WC run on AgCuSn2 [P-3m1] finished: heat of formation = -0.04 eV atom⁻¹
LDA run on HfZr2N3 [I4/mmm] finished: heat of formation = -2.20 eV atom⁻¹
PET-OMat-S (machine-learned potential) run on Nb3TaN4 [P-6m2] finished: heat of formation = -1.08 eV atom⁻¹
PET-MAD-S 1.6 (machine-learned potential) run on W4Al2CN [P-3m1, No. 164] finished: heat of formation = -0.04 eV atom⁻¹
PBE+D3(BJ) run on silver monoiodide [Fm-3m, No. 225] finished: heat of formation = -0.45 eV atom⁻¹ [experiment: AgI (phase not stated): formation enthalpy = -63 kJ/mol]
optB88-vdW run on Ti3CN2 [I4/mmm, No. 139] (remark: doubtful: it includes the strain energy of another functional's geometry) finished: heat of formation = -1.71 eV atom⁻¹
LDA run on ordered InAs0.75Sb0.25 [I-42m, No. 121] finished: heat of formation = -0.17 eV atom⁻¹
r2SCAN run on Ga3Ni2 [P-3m1, No. 164] finished: heat of formation = -0.43 eV atom⁻¹
PBE run on MoSiC2 [P6_3mc, No. 186] (remark: doubtful: it includes the strain energy of another functional's geometry) finished: heat of formation = 0.26 eV atom⁻¹
LDA run on KLiTe [P4/nmm] (remark: doubtful: it includes the strain energy of another functional's geometry) finished: heat of formation = -1.12 eV atom⁻¹
RPBE run on TiMoN [P3m1, No. 156] finished: heat of formation = -0.73 eV atom⁻¹
LDA run on RuIr [P-6m2, No. 187] finished: heat of formation = -0.03 eV atom⁻¹
r2SCAN run on LiCd2P2 [I4/mmm, No. 139] finished: heat of formation = -0.05 eV atom⁻¹
r2SCAN run on Pb2SnSe3 [I4/mmm, No. 139] finished: heat of formation = -0.59 eV atom⁻¹
LDA run on Sr2PI [R-3m] finished: heat of formation = -1.62 eV atom⁻¹
PBE run on α-ThSi2-type lanthanum disilicide finished: heat of formation = -0.66 eV atom⁻¹ [experiment: formation enthalpy = -183 kJ/mol (298 K)]
LDA run on ordered MoSb0.5P0.5 [P-6m2, No. 187] finished: heat of formation = -0.20 eV atom⁻¹
PET-OMat-S (machine-learned potential) run on ordered Ga0.5In0.5N [I-42d, No. 122] finished: heat of formation = -0.22 eV atom⁻¹
PBE run on PdRuGe [F-43m, No. 216] finished: heat of formation = -0.08 eV atom⁻¹
PET-MAD-S 1.6 (machine-learned potential) run on MoTiN2 [R3m] finished: heat of formation = -0.94 eV atom⁻¹
PET-MAD-S 1.6 (machine-learned potential) run on ordered Cd0.5Hg0.5S [P-4m2, No. 115] finished: heat of formation = -0.53 eV atom⁻¹
LAK run on WSiC2 [P6_3mc, No. 186] (remark: doubtful: it includes the strain energy of another functional's geometry) finished: heat of formation = 0.32 eV atom⁻¹
r2SCAN run on HfWSi [P3m1, No. 156] finished: heat of formation = 0.07 eV atom⁻¹
optB88-vdW run on TiAgGa2 [P3m1, No. 156] finished: heat of formation = -0.01 eV atom⁻¹
r2SCAN run on GaAl2As2Sb [I-4m2] finished: heat of formation = -0.42 eV atom⁻¹
PBE run on TaSiC2 [R3m, No. 160] (remark: doubtful: it includes the strain energy of another functional's geometry) finished: heat of formation = 0.07 eV atom⁻¹
vdW-DF-cx run on HfV2NbN4 [P-6m2, No. 187] finished: heat of formation = -1.39 eV atom⁻¹
PW91 run on RuCu2Al [Fm-3m, No. 225] finished: heat of formation = -0.02 eV atom⁻¹
MACE-MPA-0 (machine-learned potential) run on TiTaRu2 [P4/mmm, No. 123] finished: heat of formation = -0.56 eV atom⁻¹
PET-MAD-S 1.6 (machine-learned potential) run on ordered Zr0.5Ti0.5N [R3m, No. 160] finished: heat of formation = -1.62 eV atom⁻¹
PBEsol run on PtCuAl4 [I422, No. 97] finished: heat of formation = -0.46 eV atom⁻¹
r2SCAN run on WVN2 [P-6m2, No. 187] finished: heat of formation = -0.84 eV atom⁻¹